Crystal  Symmetry  System  Functional  Result
(001)-oriented ScAlO3 surface  C2/m  12.8 Å film  DFT (LDA)  E_vac − E_VBM 6.46 eV
IrSnO4  Cmmm  -  SevenNet-l3i5 (machine-learned potential)  bulk modulus 211 GPa